Computed values

CdHgTe2 (R3m) by SevenNet-l3i5 (machine-learned potential) → E_form -0.32 eV/atom